Au4 Mn2 Pd3 (C2/m)
functional: r2SCAN+rVV10
remark: not the ground state
total magnetic moment per atom: 1.00 μ_B/atom

triiron aluminide(0001) slab (P6_3/mmc), 10.3 Å film
functional: HSE
total magnetic moment per atom: 2.10 μ_B/atom

CrTeSe4 (P2/m)
functional: LDA
total magnetic moment per atom: 0.36 μ_B/atom

GdFeO3-type bismuth manganite(100) slab, 8.4 Å film
functional: HSE
total magnetic moment per atom: 0.80 μ_B/atom

CsGdTe4 (P4/nbm), (100) surface, 10.2 Å film
functional: HSE
total magnetic moment per atom: 1.17 μ_B/atom

CrNi2Rh (P4/mmm)
functional: r2SCAN+rVV10
remark: doubtful
total magnetic moment per atom: 0.34 μ_B/atom

Fe2 Ga1 Ni1(100) slab (I4/mmm), 3.5 Å film
functional: HSE
total magnetic moment per atom: 1.63 μ_B/atom

Mn1 Ni1 Pd1 (P-6m2)
functional: r2SCAN+rVV10
total magnetic moment per atom: 1.63 μ_B/atom